DFT results

[DFT (r2SCAN)] orthorhombic Al6 Fe1 (space group Cmcm): phonon-limited resistivity at 300 K along the most conductive direction (r2SCAN) = 26.02 μΩ·cm, resistivity anisotropy ρ_max/ρ_min (r2SCAN) = 4.42, phonon-limited resistivity at 77 K from the Ziman formula (r2SCAN) = 4.51 μΩ·cm, r2SCAN relative temperature coefficient of the electron-phonon resistivity, d(ln ρ)/dT, at 300 K = 0.397 % per K, Drude relaxation time at 300 K (r2SCAN) = 11.3 fs, ħω_p (r²SCAN) = 3.25 eV